## HfO₈Sn₃ (P2), N on the O site (N(O)) (site 4 of 4), sublattice concentration 1/16
r²SCAN results
total magnetic moment per cell: 1 μB
maximum spin magnetic moment on a single atom: 0.766 μB

## Co₂Ni₃Pt(0001) surface (R-3m), 12.4-Å-thick slab
r²SCAN results
WF: 4.8 eV

## O₁₂TaY₆ (R-3)
GGA-PBEsol results
heat of formation: -3.4 eV atom⁻¹

## Br₂CsTl (R-3m), S on the Br site (S(Br)), sublattice concentration 1/14
r2SCAN+rVV10 results
calculated largest energy gap near the Fermi level: 2.792 eV
calculated ε(lowest unoccupied) − ε(highest occupied): 0.000 eV

## AlAu₃Ga₂, (001) film, thickness ≈ 10 Å, indexed as {001} in the underlying tetragonal cell, Cu substituted for the outermost Au
r²SCAN results
density of electronic states g(E) within roughly 0.2 eV on either side of the Fermi level: 0.209 states/eV per atom

## thallium bromide(11-20) surface (P6₃/mmc), 11.2-Å-thick slab
HSE results
⟨dNN⟩: 3.251 Å
distance between the top and bottom atomic planes of the slab: 9.151 Å
min. internuclear distance: 3.131 Å

## CoCu₆Ni(11-20) surface (P3m1), 5.0-Å-thick slab
GGA-PBEsol results
WF: 4.6 eV

## Pt₂Sn₃ (P6₃/mmc), Ag on the Sn site (Ag(Sn)) (10-fold site), x_Ag = 5.56%
HISS results
density of electronic states g(E) within roughly 0.4 eV on either side of the Fermi level: 0.254 states/eV per atom

## lutetium scandate(11-20) surface (P6₃/mmc), 7.0-Å-thick slab
HSE results
calculated VBM–CBM gap: 4.3 eV

## O₄PbZr (I4₁md)
MACE-MPA-0 (machine-learned potential) results
atomic volume: 14 Å³ per atom

## BaLa2Se3 (P-3m1), neutral Se vacancy (next to 3 Ba and 3 La), 24-atom cell, from the pure elements
r²SCAN results
E_f: 5.1 eV

## CCrN₂Ti₂(010) surface (Immm), 8.3-Å-thick slab
MS-B86bl results
WF: 3.3 eV

## CaLa₂Te₃(10-10) surface (P-3m1), 7.8-Å-thick slab
GGA-PBEsol results
γ_surf: 1.1 J/m^2

## GeHfTi (P-62m)
PBEsol+DMFT results
maximum PM-phase persistent d-shell moment: 0.118 μB
highest instantaneous on-site magnetic moment of the d electrons: 1.633 μB
mass enhancement factor: 1.113

## HfPdZn4 (P6/mmm), neutral B interstitial, 36-atom cell, from the pure elements
r2SCAN+SOC results
remark: doubtful: it includes the strain energy of another functional's geometry
E_f: 1.0 eV

## La3Y2ScTe6 (C2/m), neutral Te vacancy (next to 3 La, 1 Sc and 2 Y), 36-atom cell, from the pure elements
r²SCAN results
E_f: 4.1 eV